crystal, space group, system, method, result
silver cadmium aluminum telluride AgCd2AlTe4, #121, Mg-for-Al substitution (Mg_Al), "the study of a defect (r2SCAN+rVV10, against HSE06's band edges)", "defect formation energy for a midgap Fermi level, minimized over the allowed atomic chemical potentials 0.22 eV"
cadmium beryllium oxide Cd3BeO4, #31, K-for-Cd substitution (K_Cd), "the study of a defect (r2SCAN, against HSE06's band edges, with one trapped carrier's self-interaction removed)", "defect formation energy for a midgap Fermi level, minimized over the allowed atomic chemical potentials 1.47 eV; E_form (lowest-energy defect site, midgap E_F, growth conditions favouring the defect) 1.47 eV"
gamma-TeO2, P212121, interstitial Na, "the study of a defect (r2SCAN, against HSE06's band edges)", "defect formation energy for a midgap Fermi level, minimized over the allowed atomic chemical potentials 1.14 eV; interstitial formation energy at mid-gap (elemental reference) -1.50 eV"
wurtzite ZnSe, -, Te-for-Se substitution (Te_Se), "the study of a defect (r2SCAN, against HSE06's band edges)", "defect formation energy for a midgap Fermi level, minimized over the allowed atomic chemical potentials 0.20 eV"
potassium mercury selenide K6HgSe4, #186, As-for-Se substitution (As_Se), "the study of a defect (r2SCAN+rVV10, against HSE06's band edges)", "defect formation energy for a midgap Fermi level, minimized over the allowed atomic chemical potentials 1.30 eV"
strontium titanium oxide Sr2Ti3O8, #12, Ni-for-Ti substitution (Ni_Ti), "the study of a defect (r2SCAN, against HSE06's band edges)", "defect formation energy for a midgap Fermi level, minimized over the allowed atomic chemical potentials 1.05 eV; E_form (lowest-energy defect site, midgap E_F, growth conditions favouring the defect) 1.05 eV"
scandium molybdenum oxide Sc2Mo3O12, #60, interstitial Ga (Ga_i), "the study of a defect (r2SCAN, against HSE06's band edges)", "defect formation energy for a midgap Fermi level, minimized over the allowed atomic chemical potentials 0.69 eV; interstitial formation energy at mid-gap (elemental reference) -0.99 eV"
cubic perovskite SrSiO3, -, Fe-for-Si substitution (Fe_Si), "the study of a defect (r2SCAN, against HSE06's band edges)", "defect formation energy for a midgap Fermi level, minimized over the allowed atomic chemical potentials -1.63 eV"
AgP15, P-1, Si on P's site, "the study of a defect (r2SCAN+rVV10, against HSE06's band edges)", "defect formation energy for a midgap Fermi level, minimized over the allowed atomic chemical potentials 0.95 eV"
Cu2ZnGeTeS3, Cm, Rh on Cu's site, "the study of a defect (r2SCAN, against HSE06's band edges)", "defect formation energy for a midgap Fermi level, minimized over the allowed atomic chemical potentials 2.30 eV"
HfC2N4, #60, La-for-Hf substitution (La_Hf), "the study of a defect (r2SCAN, against HSE06's band edges, with one trapped carrier's self-interaction removed)", "defect formation energy for a midgap Fermi level, minimized over the allowed atomic chemical potentials 1.51 eV"
wurtzite InSb, -, Al-for-In substitution (Al_In), "the study of a defect (r2SCAN+rVV10, against HSE06's band edges)", "defect formation energy for a midgap Fermi level, minimized over the allowed atomic chemical potentials 0.14 eV"
strontium zinc oxide SrZn2O3, #71, interstitial Cu (Cu_i), "the study of a defect (r2SCAN, against HSE06's band edges)", "defect formation energy for a midgap Fermi level, minimized over the allowed atomic chemical potentials 1.74 eV; interstitial formation energy at mid-gap (elemental reference) 1.74 eV"
gallium telluride Ga2Te3, #9, Co-for-Ga substitution (Co_Ga), "the study of a defect (r2SCAN+rVV10, against HSE06's band edges)", "defect formation energy for a midgap Fermi level, minimized over the allowed atomic chemical potentials 0.34 eV; E_form (lowest-energy defect site, midgap E_F, growth conditions favouring the defect) 0.34 eV"
mercury zinc telluride HgZn3Te4, #31, As-for-Te substitution (As_Te), "the study of a defect (r2SCAN+rVV10, against HSE06's band edges)", "defect formation energy for a midgap Fermi level, minimized over the allowed atomic chemical potentials 0.28 eV; E_form (lowest-energy defect site, midgap E_F, growth conditions favouring the defect) 0.28 eV"
gallium aluminum nitride GaAl7N8, #8, Ca-for-Ga substitution (Ca_Ga), "the study of a defect (r2SCAN, against HSE06's band edges, with one trapped carrier's self-interaction removed)", "defect formation energy for a midgap Fermi level, minimized over the allowed atomic chemical potentials 2.45 eV"
Ge4Se3S, #31, Sb-for-S substitution (Sb_S), "the study of a defect (r2SCAN, against HSE06's band edges)", "defect formation energy for a midgap Fermi level, minimized over the allowed atomic chemical potentials 0.33 eV"
strontium oxide SrO3, #41, Cs-for-Sr substitution (Cs_Sr), "the study of a defect (r2SCAN, against HSE06's band edges, with one trapped carrier's self-interaction removed)", "defect formation energy for a midgap Fermi level, minimized over the allowed atomic chemical potentials 0.45 eV"
Ag2ZnIn2S5, Cm, Li on Zn's site, "the study of a defect (r2SCAN, against HSE06's band edges)", "defect formation energy for a midgap Fermi level, minimized over the allowed atomic chemical potentials 0.05 eV"
SnGe2Si, #122, interstitial Al (Al_i), "the study of a defect (r2SCAN, against HSE06's band edges)", "defect formation energy for a midgap Fermi level, minimized over the allowed atomic chemical potentials 2.89 eV; interstitial formation energy at mid-gap (elemental reference) 2.89 eV"
ZnGaPS, R3m, N on P's site, "the study of a defect (r2SCAN, against HSE06's band edges)", "defect formation energy for a midgap Fermi level, minimized over the allowed atomic chemical potentials 1.08 eV"
zinc-blende ZnO, -, P-for-O substitution (P_O), "the study of a defect (r2SCAN, against HSE06's band edges)", "defect formation energy for a midgap Fermi level, minimized over the allowed atomic chemical potentials 2.76 eV"
As4S3, #62, interstitial Zn (Zn_i), "the study of a defect (r2SCAN+rVV10, against HSE06's band edges)", "defect formation energy for a midgap Fermi level, minimized over the allowed atomic chemical potentials 2.32 eV; interstitial formation energy at mid-gap (elemental reference) 0.70 eV"
SnBeAsP, #9, Rh-for-Sn substitution (Rh_Sn), "the study of a defect (r2SCAN, against HSE06's band edges)", "defect formation energy for a midgap Fermi level, minimized over the allowed atomic chemical potentials 2.50 eV"
La2O4, #12, interstitial H (H_i), "the study of a defect (r2SCAN, against HSE06's band edges)", "defect formation energy for a midgap Fermi level, minimized over the allowed atomic chemical potentials 0.35 eV"
magnesium zirconium oxide Mg2ZrO4, #12, interstitial C (C_i), "the study of a defect (r2SCAN, against HSE06's band edges)", "defect formation energy for a midgap Fermi level, minimized over the allowed atomic chemical potentials 4.46 eV; interstitial formation energy at mid-gap (elemental reference) 4.46 eV"
In3AgAs2Te2, #115, interstitial Al (Al_i), "the study of a defect (r2SCAN+rVV10, against HSE06's band edges)", "defect formation energy for a midgap Fermi level, minimized over the allowed atomic chemical potentials 2.39 eV; interstitial formation energy at mid-gap (elemental reference) 1.44 eV"
indium aluminum arsenide In7AlAs8, #216, interstitial H (H_i), "the study of a defect (r2SCAN+rVV10, against HSE06's band edges)", "defect formation energy for a midgap Fermi level, minimized over the allowed atomic chemical potentials 1.64 eV"
tetragonal CdP2, -, interstitial Co (Co_i), "the study of a defect (r2SCAN, against HSE06's band edges)", "defect formation energy for a midgap Fermi level, minimized over the allowed atomic chemical potentials 2.66 eV; interstitial formation energy at mid-gap (elemental reference) 1.42 eV"
SnGeO4, #65, interstitial Co (Co_i), "the study of a defect (r2SCAN, against HSE06's band edges)", "defect formation energy for a midgap Fermi level, minimized over the allowed atomic chemical potentials 0.34 eV; interstitial formation energy at mid-gap (elemental reference) 0.34 eV"
thoreaulite (Ta2SnO6), -, O interstitial (O_i), "the study of a defect (r2SCAN, against HSE06's band edges)", "defect formation energy for a midgap Fermi level, minimized over the allowed atomic chemical potentials 2.10 eV; interstitial formation energy at mid-gap (elemental reference) -0.45 eV; E_form (lowest-energy defect site, midgap E_F, growth conditions favouring the defect) 2.10 eV"
YSc5N6, C2/m, Hf on Y's site, "the study of a defect (r2SCAN, against HSE06's band edges)", "defect formation energy for a midgap Fermi level, minimized over the allowed atomic chemical potentials -1.33 eV"